DFT results

CsRbCl$_2$ (P-3m1), +3% biaxial strain in the (0001) plane; GGA-PBEsol; strain energy E$_s$: 4.831 meV per atom; ⟨σ$_∥$⟩ (tension positive): 0.727 GPa
ScInN2 (P4/mmm); GGA-PBEsol; K$_0$: 194 GPa
B$_2$NAs (R3m); AM05; cell volume per atom: 9.7 Å³/atom
cubic Ti4CoMgO8 (No. 216); MACE-MPA-0 (machine-learned potential) (remark: without LO-TO splitting); highest Γ-point phonon frequency: 583 1/cm
Fe$_8$Co$_7$Ni (P4/mmm), +2% biaxial strain in the (001) plane, other dimensions held; GGA-PBE; mean nearest-neighbour distance: 2.490 Å; shortest bond length from Co to its first coordination sphere: 2.476 Å; first-shell Co bond distance (max.): 2.501 Å
Tl3InGa2C3 (P-62m); GGA-PBEsol; DOS within ~0.2 eV of E$_F$: 0.295 states/eV per atom
zinc-blende InAs (F-43m); RPBE; calculated band gap: 0.00 eV [experiment: band gap 0.36 eV (cubic, 300 K)]
TaNbC2 (P-6m2), -0.8% biaxial strain in the (0001) plane; LDA; relative change in the (0001) interplanar spacing: 0.328 %